First-principles data

r2SCAN+SOC gives neutral Al on the Sb site (Al_Sb) (site 3 of 4) in In2AlAsSb2 in #156 (36-site supercell, all Δμ = 0 relative to the elemental phases) (remark: doubtful: it includes the strain energy of another functional's geometry) a formation energy of 2.39 eV.
SevenNet-0 (machine-learned potential) gives a neutral native Ca interstitial (Ca_i) in α-CaB2H8 in #70 (44-site supercell, all Δμ = 0 relative to the elemental phases) a formation energy of -2.56 eV.
HSE12s gives NiAlNO in P4/nmm (remark: doubtful) a computed band gap of 0.21 eV.
GGA-PBEsol gives neutral Se on the Co site (Se_Co) in Co4PdSe8 in #119 (26-atom host supercell) a D(E) averaged from about 0.4 eV below to about 0.4 eV above EF of 0.552 states/eV per atom.